DFT results

r2SCAN meta-GGA predicts that intermetallic Ta2RhZn (space group #99) has a volume of 15.8 Å³/atom.
r²SCAN+U gives the calcium copper oxide CaCuO2 (space group #141) (remark: not an altermagnet) a spin polarisation of a current along its best direction of 0.00 %, a largest altermagnetic splitting of 0.00 eV and a mean altermagnetic splitting of 0.000 eV.
r2SCAN meta-GGA predicts that Ba2Fe3O7 (space group R3m) has a formation energy of -2.12 eV/atom.
r2SCAN meta-GGA gives V11MnCN5H2 (space group #8) a density of 6.12 g/cm³, a cohesive energy of 5.40 eV/atom and a states at Fermi level of 0.481 per eV per atom.
PBEsol+DMFT at 600 K with a fixed double counting, paramagnetic gives antiperovskite MgCo3C (space group #221) (double counting: fixed, bands: pbesol, kelvin: 600) a paramagnet's gap by DMFT of 0.0 eV, a mass enhancement by DMFT of 1.92, an electronic heat capacity coefficient γ by DMFT, per formula unit of 21.7 mJ/(mol K²), a paramagnet's largest lasting local moment along one axis by DMFT of 0.35 μB and a largest instantaneous local moment along one axis by DMFT of 1.42 μB.
r²SCAN+rVV10 gives Ru3Se5F2 (space group Pmma) (remark: the magnetic order is undecided) a net magnetic moment of 0.17 μB/atom.
r²SCAN+rVV10 predicts that Sc2GeS5 (space group #44) has a density of 3.13 g/cm³, an energy above competing phases of 27 meV/atom and a cohesive energy of 4.99 eV/atom.
r²SCAN+U predicts that the barium nickel indium oxide BaNiInO4 (space group #148) has a volume of 13.2 Å³/atom.